When an O vacancy near the interface of amorphous Al2O3 on ZnO(11-20) (4.2 Å into the amorphous Al2O3 from interface 1, at a site bonded to 3 Al) is calculated with HISS (remark: one site in one model; one charge is only metastable; the same calculation in HSE06 missed its lab check), the trap energy E_T − E_V for the +1/0 transition, with respect to the ZnO valence band is 4.22 eV.